Computed values

PtAl4Ge (P4/mmm), (101) surface, 13.8 Å film by LDA => DOS within ~0.2 eV of EF 0.235 states/eV per atom
cubic titanium trialuminide, Cr_Ti defect, on 1 of 8 sublattice sites by HSE06 => DOS within ~0.4 eV of EF 0.388 states/eV per atom, spin polarization near EF -0.46 %, total magnetic moment per cell 4.395 μB, largest local spin magnetic moment μ_spin 3.660 μB
Y3Co2Sn3 (C2/m, #12) by HSE06 => theoretical electronic band gap 0.00 eV
MgAl2Te4 (Ama2, #40) by WC => effective mass of electrons 0.19 m₀
Nb5Se4 (I4/m, #87), Ca_Nb defect (12-fold site), on 1 of 15 sublattice sites by PBEsol => substitution energy E_sub 1.50 eV
Sc4Zn3Al (R-3m, #166) by HSE03 => DOS within ~0.4 eV of EF 0.553 states/eV per atom
NiCuIn3 (P3m1, #156), Zn_In defect (next to 3 Cu, 6 In and 2 Ni), on 1 of 18 sublattice sites by r2SCAN => lattice parameter a 4.435 Å, length of lattice vector c 5.281 Å, avg. dopant–NN distance (11 neighbors) 2.873 Å, per-atom volume change ΔV/V0 -1.406 %
Mn2Rh3Ge, (010) film, ~13 Å thick, indexed on the ordered crystal's axes, outermost Mn replaced by Cr by PBEsol => net magnetization 1.32 μ_B/atom
BaTa5O8 (P4/m, #83), V_Ta^0 defect (4-fold site), 28-site supercell, all Δμ = 0 relative to the elemental phases by PBEsol => ΔEf 3.88 eV
Mg10LaPd2 (P-1, #2) by PBEsol (remark: doubtful: it relaxed to a cell whose proportions differ from the given one's by over 8%) => DOS within ~0.4 eV of EF 0.519 states/eV per atom
Nb3S4 (P63/m), Sn substituting for Nb, 1 in 12 by HSE06 => substitution energy E_sub 3.94 eV
YNb2Fe2 (I4/mmm, #139), N_i^0 defect, 25-site supercell, all Δμ = 0 relative to the elemental phases by r2SCAN => ΔEf -1.60 eV
Ba2VS4 (P2_1/m, #11), In_V defect, on 1 of 4 sublattice sites by optB88-vdW (remark: doubtful: it includes the strain energy of another functional's geometry) => substitution energy E_sub 1.17 eV
anti-post-perovskite V3PN by r2SCAN => formation energy per atom -1.06 eV per atom
NbNiGe(010) surface (Pnma, #62), film thickness 3.7 Å by SG4 (remark: doubtful: it includes the strain energy of another functional's geometry) => surface energy per unit area 2.33 J/m²
Li8SnGeO8 (Amm2, #38) by rigid-ion Morse (force field) => mixing energy relative to Li4GeO4 and Li4SnO4 in the Cmcm structure 5.518 meV/atom
Ag2In, (001) film, about 12 Å thick ({0001} on the underlying hexagonal axes), with Au for the outermost In by HSE06 (remark: doubtful) => DOS within ~0.2 eV of EF 0.327 states/eV per atom
Sc4CoZnGa2 (R-3m, #166) by HSE06 => DOS within ~0.4 eV of EF 0.357 states/eV per atom, spin polarization near EF 0.02 %, largest local spin magnetic moment μ_spin 1.879 μB
K4BeP2(11-20) surface (R-3m, #166), film thickness 11.0 Å by PBEsol => surface energy per unit area 0.33 J/m²
BeCu2SiTe4 (I-42m, #121), Se_Te defect, on 1 of 16 sublattice sites by r2SCAN+D4 => substitution energy E_sub -0.43 eV
MgCd2Te3 (Cc, #9) by PBEsol => mh* (harmonic average over directions) 0.238 m₀
CaFAt, Lu_Ca defect in a sheet, on 1 of 8 sublattice sites by HISS (remark: doubtful) => IP 2.84 eV
AgCu (R-3m), Cd substituting for Ag (site 3 of 3), 20% Cd by r2SCAN+SOC => DOS within ~0.4 eV of EF 0.275 states/eV per atom
RuBi2O6 (C2/m, #12), Sn_Bi defect (8-fold site), on 1 of 8 sublattice sites by r2SCAN => lattice parameter a 15.73 Å, unit cell dimension b 3.728 Å, length of lattice vector c 7.991 Å, avg. dopant–NN distance (8 neighbors) 2.278 Å, per-atom volume change ΔV/V0 -2.676 %
V3Ni (Pm-3n), Al substituting for Ni, 1 in 8 by r2SCAN+rVV10 => substitution energy E_sub -0.06 eV
Pb2CdSe2Te (P-3m1, #164), V_Cd^0 defect, 24-site supercell, all Δμ = 0 relative to the elemental phases by vdW-DF-cx (remark: doubtful: it includes the strain energy of another functional's geometry) => ΔEf 2.14 eV
L-Mg2NF(001) surface, film thickness 5.0 Å by GLLB-SC => theoretical direct gap Eg,dir 4.441 eV
Li2IrSi3(10-10) surface (P6_3/mmc, #194), film thickness 4.3 Å by HSE12 => theoretical electronic band gap 0.00 eV [experimental value: bulk Li2IrSi3 (phase not stated): band gap = 0 eV (a metal, no gap)]
Pd15AuSn4 (P4/mmm), neutral Pd vacancy (site 1 of 6), 40-atom cell by r2SCAN => mean radial shift ⟨Δr⟩ of the defect's first neighbours (negative if inward) -0.032 Å, largest displacement of a host atom 0.064 Å
YAg5 (F-43m, #216), Ag_Y^0 defect, supercell of 24 atoms by r2SCAN => mean radial shift ⟨Δr⟩ of the defect's first neighbours (negative if inward) -0.020 Å, largest displacement of a host atom 0.033 Å
PuOsB4(010) surface (Cmmm, #65), film thickness 9.4 Å by r2SCAN (remark: not the ground state) => DOS within ~0.2 eV of EF 0.414 states/eV per atom, spin polarization near EF 43.06 %, largest local spin magnetic moment μ_spin 4.429 μB
HfZrTi2Te6 (Pm, #6) by r2SCAN => ρ_calc 6.927 g/cm³, average nearest-neighbor distance 2.808 Å, lattice parameter a 7.180 Å, unit cell dimension b 3.958 Å, length of lattice vector c 9.866 Å, conventional-cell β 104.8 degrees